Simulation summary

Sn(NMe2)4 adsorbed on dried amorphous SiO2, with strained, exposed Si and 1.4 free OH per nm², not dissociated, surface concentration 0.69E14 cm-2 | HSE06-D3//r2SCAN+rVV10 (remark: the same calculation in r2SCAN+rVV10 missed its lab check; one small patch, and a learned potential made the glass; the surface is metastable, as it has a lower form) | adsorption energy, defined as E(adsorbate/surface) − E(surface) − E(free adsorbate): -3.34 eV